Computed values

Task: estimate the DFT-LDA result for BaPd2Ga (space group R-3m).
Answer: calculated VBM–CBM gap 0.00 eV

Task: estimate the hybrid DFT (HSE06) result for In3Cu12Fe (space group P4/mmm, No. 123) (+1.5% uniaxial strain parallel to [100]).
Answer: calculated VBM–CBM gap 0.00 eV

Task: estimate the HSE06+D3 result for ordered In0.25Al0.75S (space group P6_3mc, No. 186) (+1% (0001) biaxial strain).
Answer: calculated VBM–CBM gap 2.17 eV

Q: What does DFT (r2SCAN) give for ZnIr3La4 (space group Pmm2, No. 25) (+4.5% uniaxial strain parallel to [100])?
A: The calculated VBM–CBM gap is 0.00 eV.

Q: What does HSE06@PBE give for LaInAl2O6 (space group R32)?
A: The calculated VBM–CBM gap is 3.41 eV.

Task: estimate the hybrid DFT (HSE06) result for In5CoLa (space group P4/mmm, No. 123).
Answer: calculated VBM–CBM gap 0.00 eV

Q: What does DFT-LDA give for Ag3Te6BrCl2 (space group P1, No. 1) (P = 6 GPa)?
A: The calculated VBM–CBM gap is 0.00 eV.

Task: estimate the hybrid DFT (HSE06) result for ScIrCoB2 (space group I-4m2).
Answer: calculated VBM–CBM gap 0.00 eV